Calculated properties

LaNi2B2C (space group I4/mmm) by DFT (r2SCAN) → calculated band gap 0.00 eV
TlInF2 (space group Amm2) by TASK → effective mass of electrons 0.53 m0